Calculated properties

Within r2SCAN+rVV10, tellurium-doped 2H-WS2 (P63/mmc) at a doping level of 3.7×10²⁰ atoms/cm³ (1% S-site substitution) (neutral impurities arranged periodically in the bulk layered host, at the pure host's r2SCAN+rVV10 lattice constants) (remark: not checked against measurements) is found to have a mean stress-free linear lattice strain of 0.201 %, a c-axis strain εc for an unconstrained cell of 0.421 %, a strain normal to the c axis if the cell were allowed to relax of 0.091 %, a solute lattice expansion coefficient (linear strain per solute number density) of 5.46 Å³ and a calculated lattice-strain component of ΔEg upon doping of 0.021 eV.

β-Ga2O3:Bi (C2/m, [Bi] = 6.3×10²⁰ cm⁻³, on 1.67% of Ga sites) (q = 0 dopants repeated periodically, site bonded to 6 O, r2SCAN lattice constants of the undoped host) was studied in r2SCAN (remark: not checked against measurements), where its mean stress-free linear lattice strain equals 0.361 %, its a-axis strain for a fully relaxed cell equals 0.398 %, its relative change in the b lattice constant if the cell were allowed to relax equals 0.455 %, its free-cell lattice strain normal to the (a, b) plane equals 0.229 %, its solute lattice expansion coefficient (linear strain per solute number density) equals 5.68 Å³ and its calculated lattice-strain component of ΔEg upon doping equals -0.085 eV.

Within r2SCAN, SiC (polytype 3C, space group F-43m, dopant Pb, Si-site dopant occupancy 6.25%, concentration 3.0×10²¹ cm⁻³) (periodic arrangement of neutral dopant atoms, cell size and shape as in the undoped r2SCAN bulk) (remark: not checked against measurements) is found to have a mean stress-free linear lattice strain of 1.279 %, a solute lattice expansion coefficient (linear strain per solute number density) of 4.23 Å³ and a calculated lattice-strain component of ΔEg upon doping of 0.025 eV.

Within r2SCAN, As-site-doped InAs (F-43m) with 5.6×10²⁰ P atoms per cm³ (3.12% of that sublattice) (ordered neutral dopants, lattice constants fixed at pristine r2SCAN+rVV10 values) (remark: not checked against measurements) is found to have a mean stress-free linear lattice strain of -0.105 %, a solute lattice expansion coefficient (linear strain per solute number density) of -1.89 Å³ and a calculated lattice-strain component of ΔEg upon doping of 0.017 eV.

Within r2SCAN, BAs (F-43m) with Sn on 3.12% of the B sites (1.1×10²¹ cm⁻³) (periodic array of neutral dopants, at the undoped r2SCAN lattice) (remark: not checked against measurements) is found to have a mean stress-free linear lattice strain of 0.929 %, a solute lattice expansion coefficient (linear strain per solute number density) of 8.14 Å³ and a calculated lattice-strain component of ΔEg upon doping of 0.029 eV.

InGaZnO4 (R3m) with Nb on 6.25% of the In sites (7.7×10²⁰ cm⁻³) (crystal with Ga and Zn in separate layers, periodic array of neutral dopants, at the undoped r2SCAN lattice, site symmetry 3m) was studied in r2SCAN (remark: not checked against measurements; another form is close in energy, and other methods may prefer it), where its mean stress-free linear lattice strain equals 0.086 %, its c-axis strain εc for an unconstrained cell equals 0.088 %, its strain normal to the c axis if the cell were allowed to relax equals 0.085 %, its solute lattice expansion coefficient (linear strain per solute number density) equals 1.12 Å³ and its calculated lattice-strain component of ΔEg upon doping equals -0.010 eV.

Within r2SCAN, InSb (F-43m) with Ca on 3.12% of the In sites (4.5×10²⁰ cm⁻³) (periodic array of neutral dopants, at the undoped r2SCAN+rVV10 lattice) (remark: not checked against measurements) is found to have a mean stress-free linear lattice strain of 0.246 %, a solute lattice expansion coefficient (linear strain per solute number density) of 5.45 Å³ and a calculated lattice-strain component of ΔEg upon doping of -0.045 eV.

ZnO (P63mc) with Bi on 6.25% of the Zn sites (2.6×10²¹ cm⁻³) (periodic array of neutral dopants, at the undoped r2SCAN lattice) was studied in r2SCAN (remark: not checked against measurements), where its mean stress-free linear lattice strain equals 1.433 %, its c-axis strain εc for an unconstrained cell equals 1.984 %, its strain normal to the c axis if the cell were allowed to relax equals 1.157 %, its solute lattice expansion coefficient (linear strain per solute number density) equals 5.42 Å³ and its calculated lattice-strain component of ΔEg upon doping equals -0.074 eV.